Computed values

(100) tetragonal HfSiO4 surface [P-42_1m, No. 113], 4.5 Å thick film by PBE → E_vac − E_VBM 8.1 eV